compound, case, method, remark, result
"a 3-atom Mg cluster on Si(111), with one CH3 on each top Si atom", "lowest form found, unreacted with the surface", r²SCAN+rVV10, this method missed its lab check, binding energy per atom against isolated adatoms (positive if bound) 0.22 eV; energy to detach one atom as an isolated adatom 0.52 eV; energy per atom relative to the bulk metal 1.48 eV; binding energy per atom against free atoms (positive if bound) 0.34 eV
a 2-atom Rh cluster on α-cristobalite SiO2(101) with 2.4 OSiMe3 and 2.4 OH per nm², "lowest form found, unreacted with the surface", r²SCAN+rVV10, this method missed its lab check; an atom lies within the surface; may include a change of the surface itself; rests on an intact structure that is metastable against reacting with the surface, binding energy per atom against isolated adatoms (positive if bound) 0.58 eV; energy to detach one atom as an isolated adatom 1.16 eV
antimony cluster (n = 3) on a bare TaC(100) substrate, "most stable structure located, not reacted with the substrate", r²SCAN+rVV10, this method missed its lab check, binding energy per atom against isolated adatoms (positive if bound) -0.30 eV; energy to detach one atom as an isolated adatom 0.20 eV; binding energy per atom against free atoms (positive if bound) 3.07 eV
4-atom manganese cluster supported on bare β-Si3N4(0001), "most stable structure located, not reacted with the substrate", r²SCAN+rVV10, "this method missed its lab check; its magnetic state differs between methods; the surface is metastable, as it has a lower form; the flat form isn't level", binding energy per atom against isolated adatoms (positive if bound) -0.54 eV; binding energy per atom against free atoms (positive if bound) 3.95 eV; energy to split into adsorbed clusters of 2 and 2 atoms 0.58 eV